Computed values

## BaCu$_{2}$Al(010) surface (No. 59), 6.9 Å film
vdW-DF2 results
remark: doubtful
average DOS within approximately ±0.2 eV of the Fermi level: 0.772 states/eV per atom

## CoV (P63/mmc), (10-10) surface, 8.1 Å film
PBEsol results
average DOS within approximately ±0.2 eV of the Fermi level: 1.440 states/eV per atom
spin polarization near E$_{F}$: -3.28 %
maximum local spin moment: 0.934 Bohr magnetons

## MoNi$_{2}$Al(110) surface (No. 123), 7.6 Å film
WC results
average DOS within approximately ±0.2 eV of the Fermi level: 0.796 states/eV per atom

## ZrPd$_{2}$In(110) surface (No. 225), 4.6 Å film
HSE06 results
average DOS within approximately ±0.2 eV of the Fermi level: 0.603 states/eV per atom

## Co$_{2}$AuCuSn$_{4}$(10-10) surface (No. 164), 10.5 Å film
r2SCAN results
average DOS within approximately ±0.2 eV of the Fermi level: 0.696 states/eV per atom

## La6RhSn2 (P-62m), (10-10) surface, 14.7 Å film
r2SCAN results
average DOS within approximately ±0.2 eV of the Fermi level: 1.056 states/eV per atom

## YNbSi (No. 129)
r2SCAN+D3(BJ) results
average DOS within approximately ±0.2 eV of the Fermi level: 0.975 states/eV per atom

## CaZnGa$_{3}$ (No. 107)
LDA results
average DOS within approximately ±0.2 eV of the Fermi level: 0.228 states/eV per atom

## Ti$_{2}$Cu$_{3}$Si(10-10) surface (No. 194), 8.4 Å film
HSEsol results
average DOS within approximately ±0.2 eV of the Fermi level: 0.331 states/eV per atom
spin polarization near E$_{F}$: 27.31 %
maximum local spin moment: 1.304 Bohr magnetons

## Ta$_{8}$Ru(110) surface (No. 139), 6.9 Å film
PBEsol results
average DOS within approximately ±0.2 eV of the Fermi level: 1.097 states/eV per atom

## Ti5TaCo6, (010) film, about 12 Å thick ({110} on the underlying cubic axes), with Ir for the outermost Co
PBEsol results
average DOS within approximately ±0.2 eV of the Fermi level: 0.947 states/eV per atom
spin polarization near E$_{F}$: 21.49 %
maximum local spin moment: 0.726 Bohr magnetons

## Nb$_{2}$CuC MAX phase(11-20) surface, 4.7 Å film
r2SCAN+SOC results
average DOS within approximately ±0.2 eV of the Fermi level: 0.751 states/eV per atom

## ScPtGa(010) surface (No. 62), 8.7 Å film
PBEsol results
average DOS within approximately ±0.2 eV of the Fermi level: 0.535 states/eV per atom

## CoNi2Zn (R-3m)
PBEsol results
average DOS within approximately ±0.2 eV of the Fermi level: 1.055 states/eV per atom
mean carrier speed at the Fermi energy: 2.971 10⁵ m/s
spin polarization near E$_{F}$: -55.94 %
maximum local spin moment: 1.626 Bohr magnetons

## Mg5Pd (P4/mmm), (101) surface, 12.4 Å film
SG4 results
average DOS within approximately ±0.2 eV of the Fermi level: 0.392 states/eV per atom

## Y$_{5}$Te(110) surface (No. 123), 5.4 Å film
HSE06 results
average DOS within approximately ±0.2 eV of the Fermi level: 1.018 states/eV per atom

## CaMnNiP2 (I-4m2)
HSE06 results
average DOS within approximately ±0.2 eV of the Fermi level: 0.252 states/eV per atom

## Ta$_{12}$Cr(10-11) surface (No. 166), 4.6 Å film
r2SCAN results
average DOS within approximately ±0.2 eV of the Fermi level: 1.274 states/eV per atom

## TiNbGe$_{2}$Si$_{2}$ (No. 5)
r2SCAN+rVV10 results
average DOS within approximately ±0.2 eV of the Fermi level: 0.274 states/eV per atom

## Sc$_{4}$Pt$_{2}$CuZn, thin film exposing the (11-20) face, about 9 Å thick ({110} on the underlying cubic axes)
r2SCAN results
average DOS within approximately ±0.2 eV of the Fermi level: 0.796 states/eV per atom

## Ba2LaO3, (001) film, about 12 Å thick (on the ordered crystal's own axes)
r2SCAN results
average DOS within approximately ±0.2 eV of the Fermi level: 0.331 states/eV per atom

## RhAl$_{8}$ (No. 139)
r2SCAN+SOC results
average DOS within approximately ±0.2 eV of the Fermi level: 0.451 states/eV per atom

## FePd$_{2}$Cu(100) surface (No. 139), 3.9 Å film
HSE06 results
remark: doubtful: the cells may be in different spin or electronic states, so their differences needn't come from the stated change
average DOS within approximately ±0.2 eV of the Fermi level: 0.290 states/eV per atom
spin polarization near E$_{F}$: -13.15 %
maximum local spin moment: 3.542 Bohr magnetons

## RuAl$_{8}$ (No. 139)
HSE06 results
average DOS within approximately ±0.2 eV of the Fermi level: 0.370 states/eV per atom

## Cu$_{3}$Al (No. 194)
HSE12s results
average DOS within approximately ±0.2 eV of the Fermi level: 0.249 states/eV per atom

## MoSi2-type Au$_{2}$Al(101) surface, 12.4 Å film
HSE06 results
average DOS within approximately ±0.2 eV of the Fermi level: 0.197 states/eV per atom

## Sc$_{6}$As$_{2}$S(110) surface (No. 12), 3.5 Å film
optPBE-vdW results
average DOS within approximately ±0.2 eV of the Fermi level: 1.603 states/eV per atom

## Hf$_{2}$TaS$_{4}$Se$_{2}$ (No. 12), 2D sheet, 4 layers
r2SCAN+D3(BJ) results
average DOS within approximately ±0.2 eV of the Fermi level: 0.331 states/eV per atom

## TiTa$_{4}$Mo$_{5}$(110) surface (No. 123), 9.0 Å film
r2SCAN+D3(BJ)-ATM results
average DOS within approximately ±0.2 eV of the Fermi level: 0.888 states/eV per atom

## V$_{2}$MoCr(110) surface (No. 225), 12.6 Å film
HSE06 results
average DOS within approximately ±0.2 eV of the Fermi level: 0.764 states/eV per atom

## Hf3NbAl2 (P-3m1), (11-20) surface, 9.5 Å film
SCAN+rVV10 results
average DOS within approximately ±0.2 eV of the Fermi level: 0.793 states/eV per atom

## SrLa7 (Immm), (010) surface, 11.4 Å film
PBEsol results
average DOS within approximately ±0.2 eV of the Fermi level: 1.530 states/eV per atom